First-principles data

[r2SCAN with a full core hole] a-In-Zn-O (cation ratio In:Zn = 5:1), O atom (neighbours Zn at 2.00 Å (which has 4 O), In at 2.06 Å (4 O), In at 2.18 Å (6 O), In at 2.33 Å (6 O); 3.22 Å from the defect) at an O vacancy (charge 0; the missing O was bonded to 3 In and 1 Zn; nearest metals In at 1.8 Å, Zn at 2.4 Å, In at 2.6 Å, In at 2.7 Å and In at 3.0 Å) (remark: such values missed their lab check; a learned potential made the glass; it may ionize in a larger cell): O K-edge onset energy relative to that of the same atom in the defect-free cell = -0.20 eV, shift in the center of gravity of the O K-edge absorption relative to the same atom without the defect = 0.41 eV